First-principles data

We ran r2SCAN on the Zr<sub>4</sub>BN<sub>2</sub>(012) surface [Cmcm] and found that its surface formation energy is 2.09 J/m^2.